Calculated properties

With r2SCAN ΔSCF on r2SCAN+rVV10 geometries, we obtain for a surface Cu atom (bonded to H and O; 0.9 Å below the adsorbate-free surface's top heavy atom) beside reacted SiH2(NEt2)2 (split into C8H21N2Si (on Cu and O) and H (on Cu)) on Cu2O(111) (clean surface) (adsorbed at a surface density of 0.81 × 10¹⁴ per cm²) (remark: its lab check passed, but had no case like this; another termination may be more stable; the surface is metastable, as it has a lower form; includes a rearrangement of the slab; other products may be lower; less sure for a transition metal in a compound) a Cu 2p3/2 binding energy shift relative to the substrate peak of 0.48 eV, a ΔBE_initial(Cu 2p3/2) vs. substrate peak of 0.09 eV and a final-state relaxation term in BE(Cu 2p3/2) − BE(substrate Cu 2p3/2) of 0.39 eV.